## TiCl4 adsorbed on Si0.5Ge0.5(100)-(2×1), with one Cl on each dimer atom, coverage 0.82 per nm², intact
RPA@PBEsol//r2SCAN+rVV10 results
remark: not checked against measurements; one random arrangement of the alloy
adsorption energy E_ads (negative = exothermic): -0.27 eV

## amorphous 2:1:2 indium-gallium-zinc oxide, O atom (bonded to 2 In and 1 Zn; 2.90 Å from the defect) at an O vacancy holding two H (charge 0; as two H on metals; the missing O was bonded to 3 In and 1 Ga; nearest metals Ga at 1.9 Å, In at 2.3 Å, In at 2.6 Å, In at 2.6 Å and Ga at 3.3 Å)
r2SCAN meta-GGA results
remark: not checked against measurements; a learned potential made the glass; with the core hole its sign may differ
O 1s binding energy shift in the initial-state approximation, relative to the O mean in the pristine film: -0.53 eV
initial-state O 1s core-level binding energy shift relative to the same atom in the defect-free structure: 0.10 eV

## WO3 (P21/c), Mo on W's site, in the growth that favours it most, with chemical potentials relative to the elements of -4.98 eV for Mo and -5.96 eV for W
r2SCAN with HSE06 band edges results
remark: not checked against measurements
defect formation energy of the +2 charge state for EF at the valence band edge: -1.22 eV
defect formation energy of the 0 charge state for EF at the valence band edge: 0.07 eV
formation energy for EF in the middle of the band gap: 0.07 eV

## amorphous InGaZnO4, O atom (neighbours Ga at 1.83 Å (which has 4 O), Zn at 2.07 Å (5 O), In at 2.25 Å (6 O)), defect-free, quenched sample 5, 1 eV broadening, energy scale calibrated to ZnO's measured peak
r2SCAN with a full core hole results
remark: not checked against measurements; a learned potential made the glass
oxygen K-edge photoabsorption cross section at peak 1 of 3: 1.18 Mb
O K-edge absorption cross section at the 2nd of 3 peaks: 0.66 Mb
absolute height of the 3rd of 3 oxygen K-edge absorption peaks: 0.33 Mb

## NiSi (Pnma, no. 62), H hopping between interstitial positions, highest TS for [010] diffusion, H coordination: 2 Ni + 1 Si
r2SCAN meta-GGA results
d_min(H-Ni): 1.53 Å
d_min(H-Si): 1.78 Å
d(H–nearest ideal Ni site): 1.34 Å
jump length of H: 2.08 Å

## CoAl (Pm-3m, no. 221), free-standing 2.4 nm thick (110) film, at 300 K, for charge transport in the [001] direction in a slab of 12 atomic planes
RPBE on rescaled PBEsol geometries results
remark: not checked against measurements
Sharvin conductance per unit width: 16.3 G₀/nm
ballistic electrical conductance divided by cross-section area: 0.517 ×10¹⁵ S/m²
area-normalized ballistic conductance relative to bulk: 1.11
relative conductivity σ/σ_bulk (constant-τ approximation, same τ for both): 0.858

## La-doped wurtzite Ga0.75Sc0.25N with La on 16.7% of cation sites, zero external stress, single Ga28Sc12La8N48 SQS cell, concerted ferroelectric switching via layered hexagonal geometry
DFT-LDA results
remark: the same calculation in r2SCAN+rVV10 missed its lab check; real films switch at far lower fields
intrinsic coercive field from the maximum slope of the switching path, forward: 18.4 MV/cm
backward intrinsic coercive field (maximum-slope estimate from the switching path): 21.0 MV/cm

## gaseous Si(tBu)F2, name: (tert-butyl)difluorosilicon
CCSD(T)//ωB97X-D3(BJ) results
remark: not checked against measurements
vertical ionization energy: 8.37 eV
IE_ad: 7.31 eV
electron affinity (vertical): 1.07 eV
vertical detachment energy (VDE) of the anion: 2.31 eV